DFT results

## NiAs-type CrSb, spins alternating (10-10) planes
PBE results
N(E) within ~0.4 eV of E_F: 0.646 states/eV per atom
highest spin moment of any atom: 3.020 Bohr magnetons
experiment: CrSb (B8_1 (NiAs type), P63/mmc): ordered moment = 2.7 μB (for Cr, given as 2S, below Neel point, neutron diffraction)

## polydymite (Ni3S4)
PBEsol results
N(E) within ~0.4 eV of E_F: 0.609 states/eV per atom

## MnFe2Pd2Ni7 (No. 25), +1.6% uniaxial strain along [010], other dimensions held
TPSS results
N(E) within ~0.4 eV of E_F: 0.720 states/eV per atom
DOS spin polarization near E_F: -47.76 %
highest spin moment of any atom: 3.656 Bohr magnetons

## Ni2Ge (No. 62), -1.5% biaxial strain in the (001) plane
PBE results
N(E) within ~0.4 eV of E_F: 0.497 states/eV per atom
E(ε) − E(0): 4.103 meV/atom
mean biaxial stress (tension positive): -3.430 GPa